{"compound": "Ga3AlBa2O8", "space_group": "P3", "method": "SevenNet-0+D3(BJ) (machine-learned potential)", "remark": "doubtful: the cell and its end members may not have kept one structure", "excess enthalpy over a mechanical mixture of P6322 BaAl2O4 and P6322 BaGa2O4 [meV/atom]": 1.476}